hydroxylated α-Al$_{2}$O$_{3}$(0001) slab carrying 15.3 bridging OH groups per square nanometer of surface, surface Al atom (bonded to 5 O; 1.4 Å below the adsorbate-free surface's top heavy atom) beside intact adsorbed WF6, coverage = 0.73/nm2; HSE06 ΔSCF on r2SCAN+rVV10 geometries (remark: its lab check passed, but had no case like this; a bond of the surface opens); XPS chemical shift of Al 2p3/2 from the substrate component 0.52 eV